Task: estimate the r2SCAN result for the (10-10) surface of Au2Cu3In (P-62m) (17.0 Å film).
Answer: ⟨dNN⟩ 2.572 angstrom, film thickness t from the outermost nuclear positions 16.46 angstrom and separation of the closest pair of atoms 2.468 angstrom

Task: estimate the PBEsol result for the GaPtCoSc(110) surface (F4̄3m) (6.5 Å thick film).
Answer: ⟨dNN⟩ 2.550 angstrom, film thickness t from the outermost nuclear positions 4.609 angstrom and separation of the closest pair of atoms 2.402 angstrom

Q: What does PBEsol give for a film with its surfaces parallel to the (110) planes of ordered LaAs₀.₅Sb₀.₅ (thickness ≈ 9 Å, indexed as {100} in the underlying cubic cell, Lu substituted for the outermost La)?
A: The ⟨dNN⟩ is 2.951 angstrom, the vertical distance between the top and bottom atoms is 6.425 angstrom and the distance from a substituted site to the nearest host atom in the film is 2.751 angstrom.

Task: estimate the r2SCAN result for the In₄ZrSc₅(110) surface (P4/mmm) (9.3 Å thick film).
Answer: ⟨dNN⟩ 3.039 angstrom, film thickness t from the outermost nuclear positions 7.405 angstrom and separation of the closest pair of atoms 2.960 angstrom

Task: estimate the r2SCAN result for the GaLa₂Te(001) surface (Cmcm) (13.1 Å thick film).
Answer: ⟨dNN⟩ 3.059 angstrom, film thickness t from the outermost nuclear positions 11.47 angstrom and separation of the closest pair of atoms 2.664 angstrom

Task: estimate the PBEsol result for the Ni₆PdCo₃(010) surface (P2₁/m) (3.5 Å thick film).
Answer: ⟨dNN⟩ 2.344 angstrom, film thickness t from the outermost nuclear positions 2.095 angstrom and separation of the closest pair of atoms 2.315 angstrom

Task: estimate the PBEsol result for the (112̄0) surface of AgInTe₂ (silver indium telluride) (P3m1) (4.6 Å thick film).
Answer: ⟨dNN⟩ 2.687 angstrom, film thickness t from the outermost nuclear positions 3.198 angstrom and separation of the closest pair of atoms 2.665 angstrom

Q: What does r2SCAN give for the (110) surface of CaLaInGa (F-43m) (5.3 Å film)?
A: The ⟨dNN⟩ is 3.141 angstrom, the film thickness t from the outermost nuclear positions is 3.421 angstrom and the separation of the closest pair of atoms is 3.061 angstrom.